DFT results

NbMo5 [Cmmm], (010) surface, 13.3 Å film by LDA => density of states within about 0.2 eV of the Fermi energy 0.708 states/eV per atom
RuIrCo [P3m1] by LDA => density of states within about 0.2 eV of the Fermi energy 1.213 states/eV per atom, average electron speed at the Fermi level 4.134 10⁵ m/s, electron spin polarization in an energy window around EF -5.39 %, largest on-site spin moment 1.244 μB
Mo₃W₂(100) [C2/m], 12.8 Å thick film by PBE => density of states within about 0.2 eV of the Fermi energy 0.722 states/eV per atom
AlCu [C2/m], (100) surface, 11.3 Å film by LDA (remark: doubtful) => density of states within about 0.2 eV of the Fermi energy 0.358 states/eV per atom
NiCoSi₄ [P4/mmm] by revPBE => density of states within about 0.2 eV of the Fermi energy 0.184 states/eV per atom
V₂SbTeS(010) [P2₁/m], 9.9 Å thick film by PBEsol => density of states within about 0.2 eV of the Fermi energy 0.696 states/eV per atom
Si-II(110), 21.9 Å thick film by SCC-DFTB (tight binding) => density of states within about 0.2 eV of the Fermi energy 0.420 states/eV per atom
CdAg₃ [Pnnm] by optB86b-vdW => density of states within about 0.2 eV of the Fermi energy 0.270 states/eV per atom
CoB(001) [Pnma], 7.8 Å thick film by LDA => density of states within about 0.2 eV of the Fermi energy 0.750 states/eV per atom
AuCuSb [Pmm2] by r2SCAN+SOC => density of states within about 0.2 eV of the Fermi energy 0.341 states/eV per atom
Sn₂TiSSe₅ [Cm], nanosheet, 2 layers thick by LDA => density of states within about 0.2 eV of the Fermi energy 0.261 states/eV per atom
FeCoB2 [Pmn21], (100) surface, 4.5 Å film by PBEsol => density of states within about 0.2 eV of the Fermi energy 0.636 states/eV per atom, electron spin polarization in an energy window around EF -43.86 %, largest on-site spin moment 1.729 μB
SnTiSe(112̄0) [P3m1], 5.0 Å thick film by PBE => density of states within about 0.2 eV of the Fermi energy 0.875 states/eV per atom
VS2 [P-3m1], sheet, 3 layers by r2SCAN => density of states within about 0.2 eV of the Fermi energy 0.671 states/eV per atom
SnSi₂Ge₃ [P3m1] by PBEsol (remark: doubtful) => density of states within about 0.2 eV of the Fermi energy 0.022 states/eV per atom
Ni4GeSi [Pmn21], (010) surface, 15.0 Å film by BLYP => density of states within about 0.2 eV of the Fermi energy 0.571 states/eV per atom